According to r²SCAN+rVV10, a C atom (in C14H17Ru; bonded to 3 C and Ru; one of 2 alike) of reacted Ru(EtCp)2 (split into C14H17Ru (on Ta) and H (on Ta)) on Ta(110) (clean surface) (adsorbed at a surface density of 0.81 × 10¹⁴ per cm²) (remark: other products may be lower) has a shortest bond length C-C of 1.40 Å, a longest bond length C-C of 1.49 Å, a bond length C-Ru of 2.43 Å and a height above the adsorbate-free surface's top heavy atom of 3.4 Å.

At the r²SCAN+rVV10 level, a C atom (in a molecule with no bond to the surface; bonded to 3 C and Hf; one of 2 alike) of intact adsorbed Hf(MeCp)2Me(OMe) on β-Si3N4(0001) with 6.0 NH2 and 6.0 NH per nm² (coverage 0.67 per nm²) shows a shortest bond length C-C of 1.42 Å, a longest bond length C-C of 1.49 Å, a bond length C-Hf of 2.55 Å and a height above the adsorbate-free surface's top heavy atom of 3.8 Å.

At the r²SCAN+rVV10 level, a C atom (in C4F5; bonded to 2 C and F) of reacted hexafluorobutadiene (split into C4F5 (on Hf and O) and F (on Hf)) on fluorinated monoclinic HfO₂(001) surface with 7.6 bridging F atoms per nm² (adsorbed at a surface density of 0.95 × 10¹⁴ per cm²) (remark: one of several forms of this termination; the surface is metastable, as it has a lower form; other products may be lower) shows a shortest bond length C-C of 1.33 Å, a longest bond length C-C of 1.43 Å, a bond length C-F of 1.40 Å and a height above the adsorbate-free surface's top heavy atom of 1.6 Å.

According to r²SCAN+rVV10, a C atom (in C5HF4O2; bonded to 2 C and O) of reacted hexafluoroacetylacetone (enol) (split into C5HF4O2 (on Ti), 2 × F (on Ti) and H (on Ti)) on Ti(0001) (clean surface) (adsorbed at a surface density of 0.84 × 10¹⁴ per cm²) (remark: other products may be lower) has a shortest bond length C-C of 1.33 Å, a longest bond length C-C of 1.48 Å, a bond length C-O of 1.38 Å and a height above the adsorbate-free surface's top heavy atom of 2.4 Å.